First-principles data

- a free-standing (-101) film of 8 cation layers cut from monoclinic (P21/c) Hf0.5Zr0.5O2, Hf and Zr in alternate planes, with 1 HF taken up on each face per 35 Å² cell: r2SCAN+rVV10 (remark: not checked against measurements) average nearest-neighbour bond length in cation plane 1 counted inwards from the surface (mean of upper and lower faces) 2.085 Å, average nearest-neighbour bond length in cation plane 2 counted inwards from the surface (mean of upper and lower faces) 2.134 Å, average nearest-neighbour bond length in cation plane 3 counted inwards from the surface (mean of upper and lower faces) 2.135 Å, average nearest-neighbour bond length in cation plane 4 counted inwards from the surface (mean of upper and lower faces) 2.134 Å
- a free-standing (001) film of 2 cation layers cut from β (C2/m) Ga2O3, indexed on a 12.2 × 3.0 × 5.8 Å cell, bare: r2SCAN+rVV10 (remark: not checked against measurements; the film left that phase as it relaxed, and what it became depends on the search) average nearest-neighbour bond length in cation plane 1 counted inwards from the surface (mean of upper and lower faces) 1.864 Å
- freestanding ZrO₂ membrane with (010) faces and 5 cation layers, derived from the centrosymmetric Pbcn polymorph, pristine surface, indexed using lattice parameters 5.0, 5.6 and 5.2 Å: r2SCAN+rVV10 (remark: not checked against measurements; the Pbcn crystal isn't quite a minimum; it may have no barrier to the lower form; only metastable) average bond length in cation layer 1 from the surface with the higher vacuum level 2.049 Å, average bond length in cation layer 2 from the surface with the higher vacuum level 2.094 Å, average bond length in cation layer 3 from the surface with the higher vacuum level 2.095 Å, average bond length in cation layer 4 from the surface with the higher vacuum level 2.094 Å, average bond length in cation layer 5 from the surface with the higher vacuum level 2.049 Å
- a free-standing (001) film of 6 cation layers cut from polar orthorhombic (Pca21) HfO2, polar axis c, with 2 H2O taken up on each face and 1 × (H⁺ taken off on the positive face and H⁺ added on the negative face) per 26 Å² cell: r2SCAN+rVV10 (remark: not checked against measurements) mean bond length in cation plane 1 from the P+ surface 2.128 Å, mean bond length in cation plane 2 from the P+ surface 2.132 Å, mean bond length in cation plane 3 from the P+ surface 2.131 Å, mean bond length in cation plane 4 from the P+ surface 2.131 Å, mean bond length in cation plane 5 from the P+ surface 2.131 Å, mean bond length in cation plane 6 from the P+ surface 2.128 Å
- unsupported (100) nanosheet of 9 cation layers taken from cubic rock-salt GaN (Fm-3m), pristine surface: r2SCAN+rVV10 (remark: not checked against measurements) average nearest-neighbour bond length in cation plane 1 counted inwards from the surface (mean of upper and lower faces) 2.100 Å, average nearest-neighbour bond length in cation plane 2 counted inwards from the surface (mean of upper and lower faces) 2.110 Å, average nearest-neighbour bond length in cation plane 3 counted inwards from the surface (mean of upper and lower faces) 2.108 Å, average nearest-neighbour bond length in cation plane 4 counted inwards from the surface (mean of upper and lower faces) 2.109 Å, average nearest-neighbour bond length in cation plane 5 counted inwards from the surface (mean of upper and lower faces) 2.109 Å
- free-standing (01-11) film of 6 cation layers cut from hexagonal (P-3m1) La2O3, 2×1 slab with NH₃ adsorbed on both sides, 1 per 55 Å² on each, indexed to a 3.9 × 3.9 × 6.1 Å cell: r2SCAN+rVV10 (remark: not checked against measurements) average nearest-neighbour bond length in cation plane 1 counted inwards from the surface (mean of upper and lower faces) 2.450 Å, average nearest-neighbour bond length in cation plane 2 counted inwards from the surface (mean of upper and lower faces) 2.447 Å, average nearest-neighbour bond length in cation plane 3 counted inwards from the surface (mean of upper and lower faces) 2.448 Å
- (001) slab in vacuum with 6 cation layers cleaved from bulk θ-Al₂O₃ (space group C2/m), 2×1 slab with H₂O adsorbed on both sides, 2 per 34 Å² on each, indexed to a 11.8 × 2.9 × 5.6 Å cell: r2SCAN+rVV10 (remark: not checked against measurements) average nearest-neighbour bond length in cation plane 1 counted inwards from the surface (mean of upper and lower faces) 1.840 Å, average nearest-neighbour bond length in cation plane 2 counted inwards from the surface (mean of upper and lower faces) 1.851 Å, average nearest-neighbour bond length in cation plane 3 counted inwards from the surface (mean of upper and lower faces) 1.851 Å
- freestanding (112̄0)-oriented film of wurtzite AlN (P63mc, 10 cation layers thick), after adsorption of 1 H₂O per 27 Å² on each of the two surfaces: r2SCAN+rVV10 (remark: not checked against measurements) average nearest-neighbour bond length in cation plane 1 counted inwards from the surface (mean of upper and lower faces) 1.815 Å, average nearest-neighbour bond length in cation plane 2 counted inwards from the surface (mean of upper and lower faces) 1.870 Å, average nearest-neighbour bond length in cation plane 3 counted inwards from the surface (mean of upper and lower faces) 1.894 Å, average nearest-neighbour bond length in cation plane 4 counted inwards from the surface (mean of upper and lower faces) 1.887 Å, average nearest-neighbour bond length in cation plane 5 counted inwards from the surface (mean of upper and lower faces) 1.888 Å
- unsupported (110) thin film of fluorite-structured CeO₂ (Fm-3m) with 8 cation layers, after adsorption of 2 H₂O per 42 Å² on each of the two surfaces: r2SCAN+rVV10 (remark: not checked against measurements) average nearest-neighbour bond length in cation plane 1 counted inwards from the surface (mean of upper and lower faces) 2.302 Å, average nearest-neighbour bond length in cation plane 2 counted inwards from the surface (mean of upper and lower faces) 2.348 Å, average nearest-neighbour bond length in cation plane 3 counted inwards from the surface (mean of upper and lower faces) 2.350 Å, average nearest-neighbour bond length in cation plane 4 counted inwards from the surface (mean of upper and lower faces) 2.350 Å
- a free-standing (10-10) film of 6 cation layers cut from wurtzite (P63mc) ZnO, 2×1 cell, bare: r2SCAN+rVV10 (remark: not checked against measurements) average nearest-neighbour bond length in cation plane 1 counted inwards from the surface (mean of upper and lower faces) 1.923 Å, average nearest-neighbour bond length in cation plane 2 counted inwards from the surface (mean of upper and lower faces) 1.969 Å, average nearest-neighbour bond length in cation plane 3 counted inwards from the surface (mean of upper and lower faces) 1.969 Å
- unsupported (110) nanosheet of 4 cation layers taken from the Pbcn polymorph of TiO₂ (isostructural with α-PbO₂), pristine surface, indexed using lattice parameters 4.5, 5.5 and 4.9 Å: r2SCAN+rVV10 (remark: not checked against measurements) average nearest-neighbour bond length in cation plane 1 counted inwards from the surface (mean of upper and lower faces) 1.909 Å, average nearest-neighbour bond length in cation plane 2 counted inwards from the surface (mean of upper and lower faces) 1.941 Å